Calculated properties

r2SCAN+rVV10 predicts that the (210) surface of BaP [Fm-3m] has a vacuum work function of 3.20 eV.

r2SCAN+rVV10 gives the GeKNi (001) surface [P4/nmm, #129] (no spin) a vacuum work function of 1.85 eV.